Simulation summary

The complex formed by a C antisite on the Si site and Cl on the C site in 4H-SiC (4H polytype, charge 0, spin 1/2, on the hexagonal site of C and the quasi-cubic site of Si, about Cs symmetry, nucleus: Si with 4 C at 1.88 to 1.91 Å and 1 Si at 2.65 Å, 2.65 Å from the atom with the most spin, mean of 2 alike) was studied in HSE06 (remark: the isotropic part lacks core polarization), where its principal ²⁹Si hyperfine value (smallest in size) equals -19.3 MHz, its principal ²⁹Si hyperfine value (middle in size) equals -19.4 MHz and its principal ²⁹Si hyperfine value (largest in size) equals -23.1 MHz.

Within HSE06, the complex formed by Se at a substitutional site and Zn at a substitutional site in diamond cubic Si (charge +1, spin 1/2, about Cs symmetry, nucleus: Si with 3 Si at 2.32 to 2.35 Å and 1 Zn at 2.40 Å, with the most spin, mean of 2 alike) (remark: probably depends on the cell's size; the isotropic part lacks core polarization) is found to have a principal ²⁹Si hyperfine value (smallest in size) of -29.3 MHz, a principal ²⁹Si hyperfine value (middle in size) of -30.5 MHz and a principal ²⁹Si hyperfine value (largest in size) of -93.8 MHz.